DFT results

We ran HSE06-D3(BJ)//r2SCAN+rVV10 on the reaction BuPO3H2 → O2P(OH)Bu* + H* (by O-H scission; BuPO3H2 = butylphosphonic acid) on amorphous Al2O3 with 7.2 OH per nm² (1.11 nm² cell) (remark: r2SCAN+rVV10 missed its lab check on barriers; one patch of a glass that a learned potential made; other bonds change too; the slab has a lower form) and found that its activation energy E_a referenced to the adsorbed state is 0.77 eV and its transition-state level, with the zero of energy at the separated reactants is -1.81 eV.
We ran HSE06-D3(BJ)//r2SCAN+rVV10 on the etch step (*Ge)2GeF2 + HF(g) → (*Ge)GeF3 + *GeH (HF breaking the Ge-Ge back bond; once the site has reacted with 1 HF) on Ge(111) surface with each topmost Ge atom bonded to one H atom (1.25 nm² cell) (remark: not checked against measurements) and found that its reactant adsorption energy (negative if bound) is -0.38 eV and its ΔE (separated reactants → product) is 0.05 eV.